Computed values

Crystal & System & Functional & Remark & Result \\
\hline
SiOCH, modeled as methylated amorphous SiO$_{2}$ with 2.8 Si-CH$_{3}$ and 1.4 OH per nm² & reaction tBuCOOH → C5H10O2(CH3)* (in which the surface's Si-C bond parts, with what it took from the surface in brackets; tBuCOOH = pivalic acid), lateral cell area 1.45 nm², under 10 Pa of gas & transition-state theory on rev-vdW-DF2//r2SCAN+rVV10 & this method missed its lab check on sticking probabilities; one patch of a glass that a learned potential made; the slab may have a lower form; with estimated vibrations & log10 of the net rate per site in s⁻¹, ignoring competing reactions (150 °C) -31.3; log10 of the net rate per site in s⁻¹, ignoring competing reactions (250 °C) -25.6; log10 of the net rate per site in s⁻¹, ignoring competing reactions (350 °C) -21.7; log10 of the net rate per site in s⁻¹, ignoring competing reactions (450 °C) -18.9 \\
a-Al$_{2}$O$_{3}$ (7.2 OH/nm²) & reaction Mo(CO)6 → Mo(CO)5* + CO at a full inhibitor layer of ethanethiol (bound by EtSH + OH* → C2H5S* + H2O; 4.5 per nm²), less one molecule per cell,, lateral cell area 1.11 nm², under 10 Pa of gas & transition-state theory on optB88-vdW//r2SCAN+rVV10 & not checked against measurements; one patch of a glass that a learned potential made; the slab has a lower form; with estimated vibrations & log10 of the net rate per site in s⁻¹, ignoring competing reactions (150 °C) -5.9; log10 of the net rate per site in s⁻¹, ignoring competing reactions (250 °C) -5.0; log10 of the net rate per site in s⁻¹, ignoring competing reactions (350 °C) -4.3 \\
amorphous Si$_{3}$N$_{4}$ surface with 4.3 NH$_{2}$ nm⁻² and 4.3 NH nm⁻² & reaction N-H* + RuCpEt(CO)2 → N-RuEt(CO)2* + CpH (RuCpEt(CO)2 = dicarbonyl(cyclopentadienyl)(ethyl)ruthenium) at a full inhibitor layer of acetic acid (bound by AcOH + NH2* → C2H3O2* + NH3; 4.3 per nm²), lateral cell area 1.16 nm², under 10 Pa of gas & transition-state theory on ωB97M-V//r2SCAN+rVV10 & not checked against measurements; its edge-sharing tetrahedra may be unusually reactive; one patch of a glass that a learned potential made; the slab has a lower form; with estimated vibrations & log10 of the net rate per site in s⁻¹, ignoring competing reactions (150 °C) -28.5; log10 of the net rate per site in s⁻¹, ignoring competing reactions (250 °C) -23.4; log10 of the net rate per site in s⁻¹, ignoring competing reactions (350 °C) -19.9 \\
a-HfO$_{2}$ (6.7 OH/nm²) & reaction OH* + FC6H4NH2 → C6H5FN* + H2O, lateral cell area 1.19 nm², under 10 Pa of gas & transition-state theory on HSE06-D3(BJ)//r2SCAN+rVV10 & r2SCAN+rVV10 missed its lab check on sticking probabilities; a lower path may exist; one patch of a glass that a learned potential made & log10 of the net rate per site in s⁻¹, ignoring competing reactions (150 °C) -4.0; log10 of the net rate per site in s⁻¹, ignoring competing reactions (250 °C) -0.5; log10 of the net rate per site in s⁻¹, ignoring competing reactions (350 °C) 0.2; log10 of the net rate per site in s⁻¹, ignoring competing reactions (450 °C) 0.5 \\
bare (100) face of TiN & reaction Hf(NMe2)4 → Hf(NMe2)3* + NMe2* (Hf(NMe2)4 = tetrakis(dimethylamido)hafnium), lateral cell area 1.16 nm², under 10 Pa of gas & transition-state theory on r2SCAN+rVV10 & this method missed its lab check on sticking probabilities; crowded by its periodic images; the product can fall back, so it assumes a further step that takes 1 s; with estimated vibrations & log10 of the net rate per site in s⁻¹, ignoring competing reactions (150 °C) -8.5; log10 of the net rate per site in s⁻¹, ignoring competing reactions (250 °C) -7.2; log10 of the net rate per site in s⁻¹, ignoring competing reactions (350 °C) -6.3; log10 of the net rate per site in s⁻¹, ignoring competing reactions (450 °C) -5.7 \\
clean Ru(0001) & reaction TaCl5 → TaCl4* + Cl* at a full inhibitor layer of aniline (bound by aniline → C6H6N* + ½ H2; 1.9 per nm²), lateral cell area 1.57 nm², under 10 Pa of gas & transition-state theory on optB88-vdW//r2SCAN+rVV10 & not checked against measurements; a higher saddle may lie on the way; the inhibitors move aside, over an unknown barrier; the product can fall back, so it assumes a further step that takes 1 s; with estimated vibrations & log10 of the net rate per site in s⁻¹, ignoring competing reactions (250 °C) 3.5; log10 of the net rate per site in s⁻¹, ignoring competing reactions (400 °C) 2.9; log10 of the net rate per site in s⁻¹, ignoring competing reactions (550 °C) 2.1 \\
clean W(110) & reaction C3H7Si* → C3H7* + Si* at a full inhibitor layer of trichloro(propyl)silane (bound by Si(nPr)Cl3 → SiC3H7* + 3 Cl*; 1.3 per nm²), supercell area of 1.48 nm² & transition-state theory on rev-vdW-DF2//r2SCAN+rVV10 & r2SCAN+rVV10 missed its lab check on layers' densities and losses; the product can fall back, so it assumes a further step that takes 1 s; the products may lie far above their lowest places & log10 of the net rate per site in s⁻¹, ignoring competing reactions (150 °C) -14.3; log10 of the net rate per site in s⁻¹, ignoring competing reactions (250 °C) -11.5; log10 of the net rate per site in s⁻¹, ignoring competing reactions (350 °C) -9.7; log10 of the net rate per site in s⁻¹, ignoring competing reactions (450 °C) -8.3 \\